Computed values

Formula	Symmetry	System	Functional	Result	measured
La3 Si1 Zn2	P4/mmm	-	r²SCAN	ρλ along the c-axis 30.81 10⁻¹⁶ Ω m²	-
Rh1 Ru5	P-62m	-	r²SCAN	ρλ along the c-axis 5.130 10⁻¹⁶ Ω m²	-
YRh3Al2	P6/mmm	on the lattice of YCu3Al2	GGA-PBEsol	ρλ along the c-axis 5.903 10⁻¹⁶ Ω m²	-
LaZnAl3	I-4m2	-	r²SCAN	ρλ along the c-axis 30.84 10⁻¹⁶ Ω m²	-
Ag2 Sc1 Y3	P4/mmm	-	GGA-PBEsol	ρλ along the c-axis 49.26 10⁻¹⁶ Ω m²; Poisson's ratio from the Hill-averaged bulk and shear moduli 0.292; aggregate compressional wave velocity V_P 4.137 km/s; transverse acoustic velocity v_T in polycrystalline form 2.241 km/s; elastic Debye temperature θ_D 256.3 K	-
Al4 Mg1 Sr1	P6/mmm	-	r²SCAN	ρλ along the c-axis 19.26 10⁻¹⁶ Ω m²	-
Cd1 Pd1 Sr1	P-6m2	-	r²SCAN	ρλ along the c-axis 22.54 10⁻¹⁶ Ω m²	-
Al1 Hf1 S1	P4/nmm	on the lattice of HfGaS	r²SCAN	ρλ along the c-axis 84.89 10⁻¹⁶ Ω m²	-
Au1 Pd2 Sc3	P4/mmm	on the lattice of Sc3Pd2Ni	r²SCAN	ρλ along the c-axis 9.043 10⁻¹⁶ Ω m²	-
Cu2 Ti3	I4/mmm	-	GGA-PBEsol	ρλ along the c-axis 18.77 10⁻¹⁶ Ω m²; Poisson's ratio from the Hill-averaged bulk and shear moduli 0.318; aggregate compressional wave velocity V_P 5.825 km/s; transverse acoustic velocity v_T in polycrystalline form 3.012 km/s; elastic Debye temperature θ_D 412.9 K	Cu0.4Ti0.6 (alloy, amorphous): Debye temperature 306 K (calorimetric, melt-spun ribbon, from low-temperature T^3 term, pulse calorimetry)
LaAgAlSi2	I4mm	-	r²SCAN	ρλ along the c-axis 46.54 10⁻¹⁶ Ω m²	-
rutile WO2	-	-	GGA-PBEsol	ρλ along the c-axis 12.59 10⁻¹⁶ Ω m²	-